amorphous SiO2 slab bearing 4.1 OH per square nanometer of surface, band of the bend of OH bonded to Si (mixed with the motion of the slab's own bonds; the lower in wavenumber of 2 such; one mode per cell) at the reacting site before the step O-H* + O-MoCl4* → (O)2MoCl3* + HCl (earlier: MoCl5 binds at O-H and loses Cl as HCl), in-plane cell area of 1.5 nm² | r2SCAN+rVV10 (remark: one small patch, and a learned potential made the glass; less sure, as it couples to atoms that were held) | weight of the assigned motion in the band: 49 %
bare AlN(10-10), band of the umbrella of CH3 bonded to N (mixed with the antisymmetric deformation of CH3 bonded to N; antisymmetric deformation of CH3 bonded to Si; the higher in wavenumber of 2 such; one mode per cell) at the reacting site after the step SiMe3(NMe2) → SiMe3* + NMe2*, 0.9 nm² cell | r2SCAN+rVV10 (remark: the product may have lower forms) | weight of the assigned motion in the band: 37 %